DFT results

ordered InP$_{0.25}$As$_{0.75}$ (P$\bar{4}$m2) by PET-OMAD-S (machine-learned potential) → Hill-averaged shear modulus G$_{H}$ 26.39 GPa, Hill Young's modulus E$_{H}$ 68.36 GPa, elastic modulus C$_{11}$ 97.59 GPa, elastic modulus C$_{12}$ 25.23 GPa, elastic modulus C$_{13}$ 44.19 GPa, elastic modulus C$_{33}$ 77.77 GPa